First-principles data

We ran LAK on r2SCAN geometries on a Ga atom (bonded to 4 O; 3.69 Å from the defect) at an O vacancy holding one H (charge +1; as H on metal; the missing O was bonded to 2 Ga and 1 Zn; nearest metals Ga at 1.7 Å, Zn at 3.0 Å, Ga at 3.0 Å, Ga at 3.2 Å and Ga at 3.5 Å) in amorphous oxide of Ga and Zn in the atomic ratio 2:1 (remark: such values missed their lab check; a learned potential made the glass; includes a lasting rearrangement of the glass) and found that its ⁷¹Ga QCC (C_Q) is -15.0 MHz.
We ran r2SCAN meta-GGA on a Ga atom (bonded to 4 O; 2.49 Å from the defect) at an O vacancy (charge +2; the missing O was bonded to 3 Ga; nearest metals Ga at 1.8 Å, Ga at 2.5 Å, Ga at 2.5 Å, Ga at 2.5 Å and Ga at 3.1 Å) in a-Ga2O3 (remark: such values missed their lab check; a learned potential made the glass; includes a lasting rearrangement of the glass) and found that its ⁷¹Ga QCC (C_Q) is -13.7 MHz and its quadrupole asymmetry parameter η is 0.76.
When a Ga atom (bonded to 5 O; to 4 O without the defect; 3.16 Å from the defect) at interstitial H (charge -1; as a hydroxyl; nearest metals Ga at 2.2 Å, Ga at 2.4 Å, In at 2.7 Å, In at 3.0 Å and Ga at 3.2 Å) in amorphous oxide of In and Ga in the atomic ratio 1:5 is calculated with HSE06 on r2SCAN geometries (remark: such values missed their lab check; a learned potential made the glass; metals trap two of the electrons, and in HSE06 such forms are almost never as stable as charge +1; includes a lasting rearrangement of the glass), the ⁷¹Ga QCC (C_Q) is 17.4 MHz.
When a Ga atom (bonded to 4 O at 1.82 to 1.88 Å) in amorphous 3:2:1 indium-gallium-zinc oxide (defect-free, melt-quenched sample 7) is calculated with r2SCAN with semicore states (remark: such values missed their lab check; a learned potential made the glass), the ⁷¹Ga QCC (C_Q) is -23.1 MHz.